| formula | symmetry | system | theory | remark | result |
|---|---|---|---|---|---|
| YGe | Pnma | - | AM05 | - | mean density of states in a window of roughly ±0.4 eV centred on EF 0.497 states/eV per atom |
| AgAl(100) slab | P4/mmm | 7.1 Å film | vdW-DF | doubtful: it includes the strain energy of another functional's geometry | specific surface energy 0.8 J/m^2 |
| Ca2CuO3 | Immm | Li substituting for Cu, 1 in 5 | PBEsol | - | substitution energy -1.6 eV |
| TiSn₃S₃Se₅ | Pm | two-dimensional crystal, 1 layer | rVV10 | - | cleavage energy 0.4 J/m^2 |
| HfTiNi2Ge4 | P4mm | Ta substituting for Hf, 1 in 4 | PBEsol | - | substitution energy 1.0 eV |
| KNa₂VO₄(100) slab | I4̄2m | 11.5 Å film | HSE06 | - | ionization energy 7.1 eV |
| ScPd₅Te | P4/mmm | Cl on the Te site (Cl_Te), 1 in 4 | HSE06 | - | mean density of states in a window of roughly ±0.4 eV centred on EF 0.277 states/eV per atom |
| TiTaNb₆ | Amm2 | neutral H interstitial (Hᵢ), 32-atom cell | r2SCAN | - | mean density of states in a window of roughly ±0.4 eV centred on EF 1.302 states/eV per atom |
| PbSn₂Te₃(010) slab | Immm | 9.5 Å film | HISS+SOC | doubtful: it includes the strain energy of another functional's geometry | specific surface energy 0.2 J/m^2 |
| NbRuCo | - | slab cut parallel to the (112̄0) plane, about 8 Å thick, with Ni for the outermost Co | optPBE-vdW | - | work function φ 4.9 eV |
| InAl₂P₃ | R3 | Ge on the Al site (Ge_Al) (site 1 of 2), 1 in 16 | HSE06 | - | computed maximum bandgap in the neighbourhood of the Fermi energy 1.519 eV; computed HOMO-LUMO gap 0.339 eV; total magnetic moment per cell 1 Bohr magnetons; largest atomic spin magnetic moment 0.147 Bohr magnetons |
| Co₄Pd(101̄1) slab | R3̄m | 8.8 Å film | HSE06 | doubtful: the cells may be in different spin or electronic states, so their differences needn't come from the stated change | net magnetization 1.7 μB/atom |
| SrCaRuH6 | F-43m | - | PBEsol | - | ⟨ε∞⟩ 4.659; isotropically averaged refractive index n(λ → ∞) 2.159; optical birefringence (extraordinary minus ordinary) 0.000 |
| TiNb₅ | Cmmm | - | PBEsol | - | mean density of states in a window of roughly ±0.2 eV centred on EF 1.549 states/eV per atom; polycrystalline shear modulus in the Voigt-Reuss-Hill approximation 31.96 GPa; Young's modulus (Voigt–Reuss–Hill average) 90.16 GPa; νH 0.411; longitudinal acoustic velocity (polycrystalline average) 5.073 km/s; shear sound speed (polycrystalline) 1.976 km/s |
| Sb4S3Te3 | P2/m | sheet, 3 layers | HSE06+D3(BJ) | doubtful: the cells may differ in a second way, such as a distortion that only some of them made, so their differences needn't come from the stated change | computed electronic band gap 0.3 eV |
| MnFeBr₄ | R3̄m | neutral vacancy on the Br sublattice (V_Br) (next to 3 Fe), 24-atom cell | r2SCAN | doubtful: the cell, or its vacuum, may be too small for this result | mean density of states in a window of roughly ±0.4 eV centred on EF 0.185 states/eV per atom |
| Ta | P63/mmc | - | PBEsol | - | mean density of states in a window of roughly ±0.4 eV centred on EF 0.716 states/eV per atom |
| Co₂Ni₃As₂ | - | slab cut parallel to the (010) plane, about 11 Å thick (on the ordered crystal's own axes), with Mn for the outermost Co | PBEsol | - | computed electronic band gap 0.0 eV |
| NbVNi₁₂In₂ | I4/mmm | - | mBEEF | doubtful: it includes the strain energy of another functional's geometry | formation energy from the elements -0.2 eV atom⁻¹ |
| Ga₃Al₃AsSb₅ | Pm | Zn on the Ga site (Zn_Ga) (site 1 of 3), 1 in 6 | MACE-MPA-0 (machine-learned potential) | - | substitution energy 0.2 eV |
| TaRuRhGe | - | slab cut parallel to the (100) plane, about 8 Å thick, with Pt for the outermost Rh | HSE06 | - | computed electronic band gap 0.0 eV |
| Sc4RhPd2Ag | R-3m | (10-10) surface, 6.7 Å film | PBEsol | - | specific surface energy 1.5 J/m^2 |
| MnHfF₆(101̄0) slab | R3̄ | 6.7 Å film | HISS | - | CBM depth below vacuum 2.7 eV |
| VGeO₄ | I4₁md | - | r2SCAN | doubtful: the cell and its end members may not have kept one structure | E_mix (ref. GeO₂ and VO₂, both P42/mnm) 2.725 meV/atom |